[DD-r2SCANH] FrInO2 [I-42d, #122], +2% uniaxial strain along [100]: calculated VBM–CBM gap = 4.20 eV
[HSE06] RhInO4 [P21/c, #14] (remark: doubtful: a missing or small moment may come from starting with too little spin, or none): calculated VBM–CBM gap = 0.46 eV
[LAK] WRuSiGe3 [Amm2, #38]: calculated VBM–CBM gap = 0.00 eV
[optPBE-vdW] Ag3Pt4Zn [I4/mmm, #139]: average volume per atom = 16.3 Å3/atom
[SevenNet-l3i5 (machine-learned potential)] Ca4Sc2Ga4O13 [I-42m, #121]: bulk modulus B = 77 GPa
[MACE-MPA-0 (machine-learned potential)] BaZrO3 [I4/mcm, #140], +3% shear strain between [110] and [001]: energy relative to the unstrained structure = 3.182 meV atom⁻¹, τ_shear = 2.258 GPa
[PBEsol] AlB2 [P6/mmm, #191]: average volume per atom = 8.5 Å3/atom
[PET-OMAD-S (machine-learned potential)] ordered In0.8Ga0.2As0.8Sb0.2 [I-4m2, #119]: bulk modulus B = 52 GPa
[PBE0] ordered AlAs0.25Sb0.75 [P3m1, #156], +1.5% uniaxial strain along [0001]: calculated direct band gap = 1.568 eV
[r2SCAN] Li5AuCu4 [Cmmm, #65] (remark: without LO-TO splitting): highest phonon wavenumber at q = 0 (without LO–TO splitting) = 453 1/cm
[rev-vdW-DF2] TaNb2SiC4 [P3m1]: average volume per atom = 13.2 Å3/atom
[B1WC] Fr2LuAgBr6 [Fm-3m], +1.5% uniaxial strain along [110], other dimensions held: calculated direct band gap = 4.348 eV